First-principles data

Crystal & Space group & Case & Theory & Remark & Result \\
\hline
Hf$_{6}$NO & R$\bar{3}$, rhombohedral & neutral vacancy on the Hf sublattice, simulation box of 32 atoms & HSE06 hybrid DFT & - & electronic DOS in a window of about ±0.4 eV centered on the Fermi energy 0.410 states/eV per atom \\
BaPtSn$_{3}$ & I4mm, tetragonal & Sb dopant on a Sn site (8-fold site), 1 out of 15 & r2SCAN meta-GGA & - & electronic DOS in a window of about ±0.4 eV centered on the Fermi energy 0.326 states/eV per atom \\
TaNb2WS8 & Imm2 & neutral S vacancy (site 3 of 4), 24-atom cell & DFT-LDA & - & electronic DOS in a window of about ±0.4 eV centered on the Fermi energy 0.432 states/eV per atom \\
CN$_{5}$Nb$_{4}$Ta$_{2}$ & Pmm2, orthorhombic & Hf dopant on a Ta site (next to 6 N), 1 out of 8 & r2SCAN+SOC & - & electronic DOS in a window of about ±0.4 eV centered on the Fermi energy 0.338 states/eV per atom \\
CaIn$_{4}$MnS$_{8}$ & R3m, rhombohedral & Ti dopant on an In site (4-fold site), 1 out of 8 & r2SCAN meta-GGA & not the ground state & electronic DOS in a window of about ±0.4 eV centered on the Fermi energy 0.111 states/eV per atom; DOS spin polarization near E$_{F}$ 84.49 %; cell spin magnetic moment 10.99 μB; maximum site-projected spin moment 4.450 μB \\
Al$_{2}$CuRh$_{3}$ & P4/mmm, tetragonal & neutral Cu antisite on the Rh site (8-fold site), simulation box of 24 atoms & DFT-LDA & - & electronic DOS in a window of about ±0.4 eV centered on the Fermi energy 0.449 states/eV per atom \\
AgAlCuSc & F$\bar{4}$3m, cubic & neutral vacancy on the Al sublattice, simulation box of 32 atoms & MS-B86bl & - & electronic DOS in a window of about ±0.4 eV centered on the Fermi energy 0.416 states/eV per atom \\
B1 CHf & - & - & WC & - & electronic DOS in a window of about ±0.4 eV centered on the Fermi energy 0.147 states/eV per atom \\
Si$_{6}$VW$_{2}$ & I4/mmm, tetragonal & Nb dopant on a vanadium site, 1 out of 4 & DFT (PBEsol) & - & electronic DOS in a window of about ±0.4 eV centered on the Fermi energy 0.247 states/eV per atom \\
Ge$_{3}$Sn$_{4}$ & P1, triclinic & neutral vacancy on the Ge sublattice (site 1 of 6), simulation box of 28 atoms & HSE06 hybrid DFT & doubtful: a label or description may not fit the structure that was computed & electronic DOS in a window of about ±0.4 eV centered on the Fermi energy 0.203 states/eV per atom \\
Ag$_{2}$AlLa$_{8}$ & C2/m, monoclinic & - & OFR2 & - & electronic DOS in a window of about ±0.4 eV centered on the Fermi energy 1.117 states/eV per atom \\
InNbV$_{4}$ & F$\bar{4}$3m, cubic & neutral vacancy on the In sublattice, simulation box of 24 atoms & HSE06 hybrid DFT & doubtful: the average over energy may be far from the value at the Fermi level itself, and can even change the other way & electronic DOS in a window of about ±0.4 eV centered on the Fermi energy 0.758 states/eV per atom \\
N$_{8}$Y$_{5}$Zr$_{3}$ & R$\bar{3}$m, rhombohedral & Ta dopant on a Zr site, 1 out of 6 & r2SCAN meta-GGA & - & electronic DOS in a window of about ±0.4 eV centered on the Fermi energy 0.223 states/eV per atom \\
MoP & P3m1, trigonal & Au dopant on a Mo site, 1 out of 18 & HSE06 hybrid DFT & - & electronic DOS in a window of about ±0.4 eV centered on the Fermi energy 0.268 states/eV per atom \\
Ag$_{8}$InTe$_{6}$ & P1, triclinic & middle pair & DFT (PBEsol) & - & electronic DOS in a window of about ±0.4 eV centered on the Fermi energy 0.294 states/eV per atom \\
Co$_{4}$Rh$_{4}$W & Cm, monoclinic & - & r2SCAN-L & - & electronic DOS in a window of about ±0.4 eV centered on the Fermi energy 1.203 states/eV per atom; DOS spin polarization near E$_{F}$ -41.95 %; maximum site-projected spin moment 1.685 μB \\
Ag$_{2}$Au$_{5}$Mg & C2/m, monoclinic & - & r2SCAN meta-GGA & - & electronic DOS in a window of about ±0.4 eV centered on the Fermi energy 0.271 states/eV per atom \\
1T-SiTe2 & P-3m1 & - & rVV10 & - & electronic DOS in a window of about ±0.4 eV centered on the Fermi energy 0.543 states/eV per atom \\
La2YCo9 & C2/m & Ir substituting for Co (12-fold site), 1 in 27 & DFT (PBEsol) & - & electronic DOS in a window of about ±0.4 eV centered on the Fermi energy 1.379 states/eV per atom; DOS spin polarization near E$_{F}$ -54.24 %; cell spin magnetic moment 27.94 μB; maximum site-projected spin moment 1.443 μB \\
Al$_{3}$As$_{8}$B$_{4}$In & Cm, monoclinic & neutral Al antisite on the As site (site 1 of 8), simulation box of 48 atoms & HSE06 hybrid DFT & - & electronic DOS in a window of about ±0.4 eV centered on the Fermi energy 0.064 states/eV per atom \\
MoS$_{4}$V & - & I dopant on a S site (next to 2 Mo and 1 V) in a sheet, 1 out of 24 & r2SCAN+SOC & - & electronic DOS in a window of about ±0.4 eV centered on the Fermi energy 0.428 states/eV per atom \\
D022 TaAl3 & I4/mmm & Au substituting for Al (site 1 of 2), 1 in 27 & r2SCAN meta-GGA & - & electronic DOS in a window of about ±0.4 eV centered on the Fermi energy 0.230 states/eV per atom \\
La$_{2}$O$_{3}$Y & P$\bar{3}$m1, trigonal & neutral vacancy on the Y sublattice, simulation box of 24 atoms & BEEF-vdW & - & electronic DOS in a window of about ±0.4 eV centered on the Fermi energy 0.410 states/eV per atom \\
L12 Co$_{3}$Ta & Pm$\bar{3}$m, cubic & Sb dopant on a Ta site, 12.5% Sb doping & HSE12s & - & electronic DOS in a window of about ±0.4 eV centered on the Fermi energy 0.347 states/eV per atom \\